Calculated properties

DFT (r2SCAN) run on OsSbSe [#14] finished: NN Os–Se separation = 2.45 Å, NN Os–Sb separation = 2.64 Å